Calculated properties

1. tetragonal Ca2 Ga1 Pt4 Sn3 (P-4m2): r2SCAN meta-GGA plasma frequency 4.63 eV, rms Fermi velocity 6.20 ×10⁵ m/s, resistivity times mean free path 14.6 ×10⁻¹⁶ Ω m², lowest plasma frequency 2.45 eV, highest plasma frequency 5.40 eV, resistivity times mean free path along best axis 10.9 ×10⁻¹⁶ Ω m²
2. orthorhombic Hg1 La1 Rh1 (Cmcm): r2SCAN meta-GGA plasma frequency 3.50 eV, rms Fermi velocity 4.64 ×10⁵ m/s, resistivity times mean free path 19.8 ×10⁻¹⁶ Ω m², lowest plasma frequency 3.16 eV, highest plasma frequency 3.85 eV, resistivity times mean free path along best axis 17.1 ×10⁻¹⁶ Ω m²
3. orthorhombic Cr1 N4 Sr1 Zr2 (Cmcm): r2SCAN meta-GGA plasma frequency 2.07 eV, rms Fermi velocity 2.53 ×10⁵ m/s, resistivity times mean free path 33.6 ×10⁻¹⁶ Ω m², lowest plasma frequency 1.10 eV, highest plasma frequency 3.07 eV, resistivity times mean free path along best axis 16.8 ×10⁻¹⁶ Ω m²
4. orthorhombic Al1 Ba1 Pd2 (Pmmn): r2SCAN meta-GGA plasma frequency 4.10 eV, rms Fermi velocity 6.74 ×10⁵ m/s, resistivity times mean free path 21.2 ×10⁻¹⁶ Ω m², lowest plasma frequency 1.90 eV, highest plasma frequency 5.12 eV, resistivity times mean free path along best axis 14.8 ×10⁻¹⁶ Ω m²
5. orthorhombic Cr1 Ir2 Ni2 (Immm): r2SCAN meta-GGA plasma frequency 3.91 eV, rms Fermi velocity 2.48 ×10⁵ m/s, resistivity times mean free path 8.77 ×10⁻¹⁶ Ω m², lowest plasma frequency 3.48 eV, highest plasma frequency 4.43 eV, resistivity times mean free path along best axis 7.28 ×10⁻¹⁶ Ω m²
6. monoclinic Ni4 Ti2 Zn3 (C2/m): r2SCAN meta-GGA plasma frequency 2.53 eV, rms Fermi velocity 2.77 ×10⁵ m/s, resistivity times mean free path 24.0 ×10⁻¹⁶ Ω m², lowest plasma frequency 1.84 eV, highest plasma frequency 3.11 eV, resistivity times mean free path along best axis 16.6 ×10⁻¹⁶ Ω m²
7. monoclinic Ag1 Au3 Pd6 (P2_1/m): r2SCAN meta-GGA plasma frequency 3.61 eV, rms Fermi velocity 3.22 ×10⁵ m/s, resistivity times mean free path 14.5 ×10⁻¹⁶ Ω m², lowest plasma frequency 3.13 eV, highest plasma frequency 4.18 eV, resistivity times mean free path along best axis 10.4 ×10⁻¹⁶ Ω m²
8. tetragonal Cr4 Ru1 Ta5 (P4/mmm): r2SCAN meta-GGA plasma frequency 4.56 eV, rms Fermi velocity 4.54 ×10⁵ m/s, resistivity times mean free path 11.7 ×10⁻¹⁶ Ω m², lowest plasma frequency 3.32 eV, highest plasma frequency 5.07 eV, resistivity times mean free path along best axis 9.24 ×10⁻¹⁶ Ω m²
9. trigonal Ba3 Lu2 O9 Os1 (P-3m1): r2SCAN meta-GGA plasma frequency 1.09 eV, rms Fermi velocity 1.28 ×10⁵ m/s, resistivity times mean free path 57.0 ×10⁻¹⁶ Ω m², lowest plasma frequency 0.67 eV, highest plasma frequency 1.25 eV, resistivity times mean free path along best axis 45.0 ×10⁻¹⁶ Ω m²
10. tetragonal Co1 Ge1 Sr1 (P4/nmm): r2SCAN+rVV10 plasma frequency 2.41 eV, rms Fermi velocity 3.06 ×10⁵ m/s, resistivity times mean free path 27.7 ×10⁻¹⁶ Ω m², lowest plasma frequency 2.39 eV, highest plasma frequency 2.46 eV, resistivity times mean free path along best axis 26.0 ×10⁻¹⁶ Ω m²
11. A7 phosphorus: r2SCAN+rVV10 plasma frequency 3.46 eV, rms Fermi velocity 7.45 ×10⁵ m/s, resistivity times mean free path 36.4 ×10⁻¹⁶ Ω m², lowest plasma frequency 2.82 eV, highest plasma frequency 3.74 eV, resistivity times mean free path along best axis 32.2 ×10⁻¹⁶ Ω m²
12. orthorhombic Bi1 Ir1 O8 Zn2 (Cmmm): r2SCAN meta-GGA plasma frequency 1.11 eV, rms Fermi velocity 2.03 ×10⁵ m/s, resistivity times mean free path 84.8 ×10⁻¹⁶ Ω m², lowest plasma frequency 0.75 eV, highest plasma frequency 1.36 eV, resistivity times mean free path along best axis 62.0 ×10⁻¹⁶ Ω m²
13. orthorhombic Ge2 Li1 Pr1 (Pnma): r2SCAN meta-GGA plasma frequency 2.46 eV, rms Fermi velocity 4.29 ×10⁵ m/s, resistivity times mean free path 36.9 ×10⁻¹⁶ Ω m², lowest plasma frequency 1.84 eV, highest plasma frequency 3.24 eV, resistivity times mean free path along best axis 23.8 ×10⁻¹⁶ Ω m²
14. orthorhombic Ge1 La6 Ni2 (Immm): r2SCAN meta-GGA plasma frequency 1.98 eV, rms Fermi velocity 2.25 ×10⁵ m/s, resistivity times mean free path 30.1 ×10⁻¹⁶ Ω m², lowest plasma frequency 1.71 eV, highest plasma frequency 2.14 eV, resistivity times mean free path along best axis 27.1 ×10⁻¹⁶ Ω m²
15. tetragonal Au1 Ge3 La2 Ni4 (P-4m2): r2SCAN meta-GGA plasma frequency 3.93 eV, rms Fermi velocity 3.71 ×10⁵ m/s, resistivity times mean free path 12.8 ×10⁻¹⁶ Ω m², lowest plasma frequency 2.61 eV, highest plasma frequency 4.45 eV, resistivity times mean free path along best axis 10.2 ×10⁻¹⁶ Ω m²
16. EuIrAl4Si2 (P4/mmm): r2SCAN meta-GGA plasma frequency 3.12 eV, rms Fermi velocity 4.72 ×10⁵ m/s, resistivity times mean free path 26.3 ×10⁻¹⁶ Ω m², lowest plasma frequency 2.61 eV, highest plasma frequency 3.34 eV, resistivity times mean free path along best axis 23.2 ×10⁻¹⁶ Ω m²